{"compound": "CH8BLiN2O", "space_group": "C2/c", "method": "r²SCAN+rVV10", "B/G": 1.99, "vl [km s⁻¹]": 4.61, "transverse wave speed cT [km s⁻¹]": 2.53, "average acoustic velocity [km s⁻¹]": 2.82, "Debye temperature TD [K]": 411, "κph,min [W/(m K)]": 1.3}
{"compound": "Au2CaSrGe2", "space_group": "#164", "method": "DFT-r2SCAN", "remark": "metallic, and in good metals electrons carry most of the heat", "B/G": 1.97, "vl [km s⁻¹]": 3.67, "transverse wave speed cT [km s⁻¹]": 2.02, "average acoustic velocity [km s⁻¹]": 2.25, "Debye temperature TD [K]": 233, "κph,min [W/(m K)]": 0.52}
{"compound": "Zn3TaHf4", "space_group": "#123", "method": "DFT-r2SCAN", "remark": "metallic, and in good metals electrons carry most of the heat", "B/G": 2.90, "vl [km s⁻¹]": 3.91, "transverse wave speed cT [km s⁻¹]": 1.90, "average acoustic velocity [km s⁻¹]": 2.13, "Debye temperature TD [K]": 241, "κph,min [W/(m K)]": 0.62}
{"compound": "Ra2NH", "space_group": "P-3m1", "method": "r²SCAN+rVV10", "B/G": 1.74, "vl [km s⁻¹]": 2.69, "transverse wave speed cT [km s⁻¹]": 1.53, "average acoustic velocity [km s⁻¹]": 1.70, "Debye temperature TD [K]": 174, "κph,min [W/(m K)]": 0.38}